First-principles data

| Crystal | Symmetry | Theory | Cell volume per atom [Å³/atom] |
|---|---|---|---|
| Mn2Co3CuAl2 | Pn-3m, cubic | r2SCAN | 11.9 |